Calculated properties

Zn(iPr)2 adsorbed on bare Cu(111), coverage 0.67 per nm², intact; r2SCAN+rVV10 (remark: at best metastable, as a reacted form is lower in r2SCAN+rVV10); net Bader charge on the adsorbate: -0.02 e; work function change on adsorption: -0.45 eV
amorphous InGaZnO4 (cooled at 270 K/ps), In atom (bonded to 4 O; 3.51 Å from the defect) at an O vacancy holding one H (charge +1; as H on metal; the missing O was bonded to 2 In, 1 Ga and 1 Zn; nearest metals In at 2.0 Å, Zn at 2.2 Å, In at 2.8 Å, Ga at 3.3 Å and Ga at 3.5 Å); r²SCAN (remark: such values missed their lab check, which had only other elements; a learned potential made the glass; includes a lasting rearrangement of the glass); quadrupole coupling C_Q of ¹¹⁵In: -156 MHz; field-gradient asymmetry η: 0.66
the product complex of the gas-phase reaction NH3 + Si(OCH3)(OSiH3)3 → CH3OH + Si(NH2)(OSiH3)3, singlet; second reactant: a molecular model of a methoxy group; surface modeled: silica; r2SCAN-D4//ωB97X-D3(BJ) (remark: not checked against measurements); enthalpy at 298 K relative to the separated reactants: 18.5 kJ/mol
*TiBr₄ + *H → *TiBr₃ + *HBr over Si-terminated TiSi(210) (cell axes b < c < a); rev-vdW-DF2 (remark: this method missed its lab check; the barrier may be too low, as DFT didn't follow the whole path); activation barrier from the separately adsorbed reactants: 1.78 eV